We ran r2SCAN+SOC on Au substituting for Pt in B20 PtAl in P213 (1 in 32) and found that its D(E) averaged from about 0.4 eV below to about 0.4 eV above E_F is 0.152 states/eV per atom.
When a neutral interstitial Li atom in LaY₃O₆ in R3 (30-atom cell, from the pure elements) is calculated with HSE06 (remark: doubtful: it includes the strain energy of another functional's geometry), the formation energy is 1.77 eV.
We ran PBEsol on Ag₅Se₄(001) surface in I4/m (8.6 Å film) (remark: doubtful) and found that its D(E) averaged from about 0.2 eV below to about 0.2 eV above E_F is 0.376 states/eV per atom.
When CsCl-type CaPd in Pm-3m is calculated with PBEsol, the D(E) averaged from about 0.4 eV below to about 0.4 eV above E_F is 0.380 states/eV per atom.
When the (100) surface of Cd5STe4 in I-4m2 (4.5 Å film) is calculated with HSE06, the computed bandgap energy is 2.41 eV.
We ran r²SCAN on a neutral N-site vacancy (site 2 of 7) in Ga₄Al₄N₇As in Cm (32-atom cell) and found that its mean radial displacement of the defect's first coordination shell (positive outward) is -0.116 Å and its maximum displacement of a host atom from its unrelaxed position is 0.330 Å.
We ran SevenNet-l3i5 (machine-learned potential) on Co₃Ni₅ in P2/m and found that its formation energy is -0.02 eV per atom.
We ran PBEsol on the (101) surface of Y4Ag in I4/mmm (6.9 Å film) and found that its work function is 2.91 eV.
When Ca5Ir3S12 in P-62m is calculated with r²SCAN, the cell volume per atom is 20.3 Å^3/atom.
We ran HSEsol on AuIn in P6₃/mmc and found that its cell volume per atom is 21.7 Å^3/atom.
We ran LDA on Ti₆CuAlGa in P-6 (remark: doubtful: it includes the strain energy of another functional's geometry) and found that its formation energy is -0.22 eV per atom.
We ran PBEsol on Ti₃Ge(100) surface in Cmcm (9.0 Å film) and found that its D(E) averaged from about 0.2 eV below to about 0.2 eV above E_F is 1.247 states/eV per atom.
When V₅GaAl₂(100) surface in I4/mmm (7.3 Å film) is calculated with r2SCAN+SOC, the work function is 4.51 eV.
We ran r2SCAN+SOC on V₄InC₂Sb(11-20) surface in P-6m2 (7.7 Å film) and found that its D(E) averaged from about 0.2 eV below to about 0.2 eV above E_F is 0.717 states/eV per atom.
We ran HSE06 on substitutional Pt on the Ru site in Mg₃Ru₂Ga₃ in P-62m (1 in 6) and found that its D(E) averaged from about 0.4 eV below to about 0.4 eV above E_F is 0.354 states/eV per atom.
We ran r²SCAN on Mg substituting for Bi (8-fold site) in CaRhBi2 in P4/nmm (1 in 16) and found that its unit-cell edge length a is 4.539 Å, its lattice parameter c is 9.922 Å, its average nearest-neighbor distance at the 8-coordinate dopant site is 3.318 Å and its volume change per atom is -1.091 %.
We ran HSE06 on substitutional Se on the S site in MgHgZn₂S₄ in I-42m (1 in 16) and found that its substitution energy E_sub is 0.20 eV.
When the (101) surface of Rh3Si in I4/mcm (6.5 Å film) is calculated with PBEsol, the work function is 5.01 eV.
When SrRhO6I in P312 is calculated with DD-RSH-CAM, the computed largest spacing between adjacent energy levels near the Fermi level is 5.064 eV and the computed energy of the lowest unoccupied state relative to the highest occupied state is 5.064 eV.
When a neutral Zn-site vacancy (site 4 of 4) in CdZn₇O₈ in Pmm2 (32-atom cell) is calculated with TM (remark: doubtful: the moment doesn't fit the electron count, so bands are partly filled on this k-mesh), the computed largest spacing between adjacent energy levels near the Fermi level is 0.254 eV and the computed energy of the lowest unoccupied state relative to the highest occupied state is 0.000 eV.
When a neutral interstitial Li atom in ferric arsenate (FeAsO₄) in P-1 (36-atom cell) is calculated with r²SCAN (remark: doubtful), the net spin magnetisation per cell is 0.176 μB and the largest local magnetic moment (spin contribution) is 3.949 μB.
We ran HSE06 on a neutral Mn vacancy in SrCaMnSe3 in Cmcm (36-atom cell) (remark: not the ground state) and found that its computed largest spacing between adjacent energy levels near the Fermi level is 2.255 eV, its net spin magnetisation per cell is 23 μB and its largest local magnetic moment (spin contribution) is 4.373 μB.
When the (111) surface of WFe3 in Pm-3m (6.2 Å film) is calculated with LDA, the D(E) averaged from about 0.2 eV below to about 0.2 eV above E_F is 1.338 states/eV per atom, the spin polarisation of the electronic states near the Fermi level is -0.42 % and the largest local magnetic moment (spin contribution) is 0.865 μB.
When substitutional As on the O site (site 1 of 3) in theta-alumina (1 in 36) is calculated with PBEsol, the net spin magnetisation per cell is 1 μB and the largest local magnetic moment (spin contribution) is 0.312 μB.